DFT results

With r2SCAN+rVV10, we obtain for a neutral oxygen vacancy defect (VO) in Mn(NO₃)₂ in Pa3̄, #205 a change of the net moment by a vacancy of 0.00 μB. With DFT-r2SCAN, we obtain for a neutral oxygen vacancy defect (VO) in Li₂MgO₂ in P3̄m1, #164 a change of the net moment by a vacancy of 0.00 μB. Calculations on a neutral tellurium vacancy defect (VTe) in Bi₄GeTe₇ in P3̄m1, #164 with r2SCAN+rVV10 yield a change of the net moment by a vacancy of 0.00 μB. With DFT-r2SCAN, we obtain for a neutral scandium vacancy defect (VSc) in CsCl-type ScAl a change of the net moment by a vacancy of 0.00 μB.